In$_2$SSe (#31) by PBE0 (remark: doubtful: it includes the strain energy of another functional's geometry) → energy of mixing from InS and InSe in the Pnnm structure 5.007 meV/atom